formula, case, theory, remark, result
bare Rh(111), "ordered monolayer of the phosphonic acid C18H39O3P (R-PO(OH)2 → RPO3* + H2, R = octadecyl), 4.02 molecules per nm², 1 per cell", r2SCAN+rVV10 on rev-vdW-DF2 geometries, this kind of calculation missed its lab check; such changes were mostly too negative, work function shift relative to the uncoated surface -0.92 eV
Br-modified Mo(110) (7.2 Br nm⁻² added to the bare surface), "recoil ejection of MoBr from the surface, kick along the outward normal to the group MoBr as a whole with ligands that it shared with its neighbours, which has 10 Mo-Mo, 1 Mo-Br and 2 Br-Mo bonds to the surface and whose Mo lies 2.07 Å below the highest atom, 0.84 nm² cell at 0 K, one trajectory after a recoil of 11.04 eV", r2SCAN molecular dynamics, -, max. displacement in the slab as the MoBr group gets clear 2.78 Å